First-principles data

Task: estimate the r²SCAN result for the (103) GeSi₂Ta₅ surface [I4/mcm].
Answer: E_surf 2.7 J m⁻²

Task: estimate the r²SCAN result for the (021) Fe₅Ni₃ surface [Cmmm].
Answer: E_surf 2.3 J m⁻²

Q: What does r²SCAN give for the (110) Ni₆WZn surface [Cmmm]?
A: The E_surf is 2.2 J m⁻².

Q: What does r²SCAN give for the (111) BGaTa₄ surface [P4/nbm]?
A: The E_surf is 2.8 J m⁻².

Q: What does r2SCAN+rVV10 give for the (101) Al₈FeIn₃Sb₁₂ surface [P1] (remark: may be polar)?
A: The E_surf is 0.7 J m⁻².

Task: estimate the r²SCAN result for the (01-11) surface of TiNi15Si24 [P3m1] (no spin).
Answer: E_surf 1.6 J m⁻²

Task: estimate the r²SCAN result for the (001) Ga₁₆O₃₂Sn₇Tc surface [Cm] (remark: may be polar).
Answer: E_surf 0.8 J m⁻²

Q: What does r²SCAN give for the (100) Fe₂MgY₆ surface [Immm]?
A: The E_surf is 1.1 J m⁻².

Q: What does r²SCAN give for the (10-10) C₂SnTi₃ MAX phase surface?
A: The E_surf is 1.9 J m⁻².

Task: estimate the r²SCAN result for the (100) surface of K2Si2O5 [C2/c].
Answer: E_surf 0.6 J m⁻²

Task: estimate the r²SCAN result for the (011) surface of Ag16Ga8B8OS31 [P1].
Answer: E_surf 0.3 J m⁻²

Task: estimate the r2SCAN+rVV10 result for the (001) surface of Sc9In3N2 [P4/mmm].
Answer: E_surf 1.4 J m⁻²

Task: estimate the r²SCAN result for the (110) surface of Sr2Sb2O7 [Imma] (remark: may be polar).
Answer: E_surf 1.4 J m⁻²

Task: estimate the r²SCAN result for the (10-13) surface of Ti3NbAl2 [P-3m1].
Answer: E_surf 2.2 J m⁻²

Q: What does r²SCAN give for the (10-10) hexagonal AlGdPd surface?
A: The E_surf is 1.4 J m⁻².

Q: What does r²SCAN give for the (111) FeVZr surface [Amm2]?
A: The E_surf is 2.4 J m⁻².

Q: What does LDA give for the (105) Be₄CdPt₅ surface [P4/mmm]?
A: The E_surf is 2.1 J m⁻².

Q: What does r2SCAN+rVV10 give for the (010) surface of CdZn3Ge4N8 [P1]?
A: The E_surf is 1.9 J m⁻².

Task: estimate the r²SCAN result for the (101) Nb₄SiZn surface [P4/mcc].
Answer: E_surf 2.4 J m⁻²

Q: What does r²SCAN give for the (061) Co₅Ni₇ surface [Cmmm]?
A: The E_surf is 2.2 J m⁻².

Task: estimate the r²SCAN result for the (110) HfO₃₂Pd₂₃Sr₈ surface [I-4m2].
Answer: E_surf 1.5 J m⁻²

Q: What does r2SCAN+rVV10 give for the (121) surface of Zn2SnGeAs4 [I-4]?
A: The E_surf is 0.9 J m⁻².

Q: What does r²SCAN give for the (110) pre-perovskite lead(II) titanate surface?
A: The E_surf is 0.4 J m⁻².

Q: What does r²SCAN give for the (20-3) surface of HgO2 [C2/m]?
A: The E_surf is 0.3 J m⁻².